Computed values

* HfO2 (space group Pca21), gap: G0W0, wavelength: 532, thickness: 500: r2SCAN with independent particles and G0W0's gap, at 532 nm refractive index at 532 nm, if that lies below the direct gap 2.10, birefringence at 532 nm, if that lies below the direct gap 0.050
* Sr5W3O14 (space group Cc), gap: HSE06, wavelength: 532, thickness: 500: r2SCAN with independent particles and HSE06's gap, at 532 nm refractive index at 532 nm, if that lies below the direct gap 2.10, birefringence at 532 nm, if that lies below the direct gap 0.074